DFT results

r²SCAN gives a Fe_Rh center in Cu4 Rh1 Ta1 (F-43m) (1 in every 4 substituted) a substitutional energy of 1.69 eV. r2SCAN+SOC gives Au1 Cu2 Mg3 Y3 (P-62m) (remark: doubtful: it includes the strain energy of another functional's geometry) an enthalpy of formation of -0.39 eV atom⁻¹. HISS predicts that the (110) surface of YRhGe (Pnma) (5.4 Å film) has a calculated E_gap of 0.00 eV. HSE06+D3 predicts that a freestanding sheet of ordered ReS0.5Se1.5 (P-1) (1L) has a CBM depth below vacuum of 3.84 eV. HSE predicts that S1 Se4 Sn4 (Cm) has an electronic density of states near the Fermi level (within about 0.4 eV) of 0.362 states/eV per atom. EAM (force field) predicts that a (11-20)-oriented surface of Cu1 Ni5 (P-6m2) (thickness t = 4.9 Å) has a specific surface energy of 3.27 J/m^2. HSE predicts that a Mo_V center in Sn2 Ta5 V1 (P-4m2) (1 in every 4 substituted) has an electronic density of states near the Fermi level (within about 0.4 eV) of 0.771 states/eV per atom. r²SCAN predicts that a Zn_Cu center (site 3 of 6) in Ag1 Cu2 (Cm) (1 in every 24 substituted) has a substitutional energy of -0.33 eV. GGA-PBEsol predicts that a Se_S center (2-fold site) in H2 Na1 O4 S2 (C2) (1 in every 8 substituted) (remark: doubtful: the cell isn't fully relaxed) has a substitutional energy of 0.24 eV. r²SCAN gives Cu3 Ni4 Pd1 (P2/c) an electronic density of states near the Fermi level (within about 0.4 eV) of 0.868 states/eV per atom, a spin polarisation near the Fermi level of -62.63 % and a max. atomic spin moment m_s of 0.718 Bohr magnetons. HSE predicts that a V_Nb (q = 0) center in Nb1 W3 (P4_2/mmc) (supercell size: 32 atoms, chemical potential limit: Nb-rich) (remark: doubtful: it includes the strain energy of another functional's geometry) has a defect formation energy of 3.46 eV. GGA-PBEsol predicts that a (100)-oriented surface of diiron boride (I4/mcm) (thickness t = 5.0 Å) has a calculated E_gap of 0.00 eV. As measured, bulk Fe2B (I4/mcm) has a band gap of 0 eV (a metal, no gap). r²SCAN predicts that a N_i (q = 0) center in Mo1 Pt4 Si6 V1 (Pm) (relative to the pure elements, supercell of 24 atoms) has a defect formation energy of 1.43 eV. HSE predicts that S substituting for P (next to 1 B) in InAlBP3 (P3m1) (1 in 27) has a calculated max. energy gap near E_F of 0.992 eV and a calculated gap between the highest occupied and lowest unoccupied levels of 0.000 eV. SevenNet-0 (machine-learned potential) gives HfZrSiGeO8 (I-4m2) a bulk modulus K of 198 GPa. GGA-PBEsol gives the (010) surface of In3BiTe (P21/m) (9.4 Å film) a mean distance to the closest neighbouring atom of 2.926 angstrom, a film thickness (nucleus to nucleus) of 7.840 angstrom and a minimum interatomic distance of 2.849 angstrom. EV93 gives a (100)-oriented surface of Ni3 Sb1 (I4/mmm) (thickness t = 9.2 Å) a workfunction of 4.07 eV. GGA-PBEsol gives a (001) film of YMnGe (about 14 Å thick (on the ordered crystal's own axes), with La for the outermost Y) a magnetic moment of 0.66 μB per atom. HSEsol gives a (10-10)-oriented surface of Ag1 Cl3 Mg1 (P-31m) (thickness t = 22.7 Å) a CBM depth below vacuum of 3.85 eV. GGA-PBEsol gives a (001)-oriented surface of O5 Si2 Zn1 (Cmcm) (thickness t = 4.9 Å) a calculated min. direct gap of 2.561 eV. N12 predicts that S2 Sr2 Te2 Zr1 (I4/mmm) has a volume per atom of 28.6 Å³/atom. GAM predicts that a freestanding sheet of Cl2 Hg1 O2 Pb2 (C2/m) (2 monolayers) has a VBM depth below vacuum of 5.85 eV. r²SCAN predicts that a (11-20)-oriented surface of rubidium nickel tribromide (P6_3/mmc) (thickness t = 10.9 Å) (remark: not the ground state) has a max. atomic spin moment m_s of 1.550 Bohr magnetons. PET-OMAD-S+D3(BJ) (machine-learned potential) predicts that As2 S1 Te2 (C2/m) has a volume per atom of 23.2 Å³/atom.